compound  symmetry  system  theory  remark  result
tetragonal CaF4Hg  P4/mmm, No. 123  -  HSE06 hybrid DFT  -  theoretical smallest direct gap 4.404 eV; median optical transition energy 13.96 eV
B2 cobalt aluminide  -  +3% shear, axes [001] and [110]  PET-OMat-S (machine-learned potential)  -  strain energy 4.543 meV atom⁻¹; τ_shear 4.197 GPa
monoclinic Al4AsN2P  Cm, No. 8  -  optPBE-vdW  -  formation energy -0.7 eV atom⁻¹
Sr2ZnO2ClBr  I4mm  -  r2SCAN+D3(BJ)  without LO-TO splitting  ω_max(Γ) 501 cm⁻¹
tetragonal Pb5S2Se3  I4/mmm, No. 139  -  GW (G₀W₀@HSE06)  -  theoretical smallest direct gap 0.789 eV
CdI2-type hafnium disulfide  -  -  r2SCAN+rVV10  -  cell volume per atom 22 Å3/atom
Ga3AlSb3As  Pm  -  GGA-PBEsol  -  cell volume per atom 27 Å3/atom
tetragonal Al2As3In  I-4m2, No. 119  lattice fixed to that of InAl2P3  MACE-MPA-0 (machine-learned potential)  without LO-TO splitting  ω_max(Γ) 385 cm⁻¹
Ta2NbSb  P42/mmc  -  HSE06 hybrid DFT  -  electronic density of states near the Fermi level (within about 0.2 eV) 0.268 states/eV per atom
NaLiBe2P2  P-3m1  -  GGA-PBEsol  -  a 3.642 Å; c-axis lattice parameter 7.898 Å; mass density 2.011 g/cc; mean nearest-neighbor separation 2.358 Å
rhombohedral Ag2CaCl6Pb  R3, No. 146  -  GGA-PBEsol  -  cell volume per atom 26 Å3/atom
triclinic Al2CaSe6Zn2  P1, No. 1  -  r2SCAN+D3(BJ)  -  mean electronic dielectric constant ε_∞ 5.270; directionally averaged long-wavelength refractive index 2.296